DFT results

The reaction La-O-H* + HfCl4 → La-O-HfCl3* + HCl (next cycle's ligand exchange; following O-H* + LaCp3 → O-La(C5H5)2* + CpH and then O-La(C5H5)2* + H2O → O-La(C5H5)(OH)* + CpH and then O-La(C5H5)(OH)* + H2O → O-La(OH)2* + CpH; the grafted La is bonded to two O and two OH of the surface) on α-cristobalite SiO₂(101) surface with a single-silanol density of 4.9 nm⁻² (1.63 nm² surface cell) was studied in transition-state theory on ωB97M-V//r²SCAN+rVV10 (remark: r2SCAN+rVV10 missed its lab check on barriers; a higher saddle may lie on the way; a lower path may exist; other bonds change too; the products lie above the transition state; the reference surface relaxed to a lower form), where its log10 of the rate constant in s⁻¹ from the adsorbed state at 100 °C equals -13.8, its log10 of the rate constant in s⁻¹ from the adsorbed state at 200 °C equals -8.0, its log10 of the rate constant in s⁻¹ from the adsorbed state at 300 °C equals -4.3 and its log10 of the rate constant in s⁻¹ from the adsorbed state at 400 °C equals -1.7.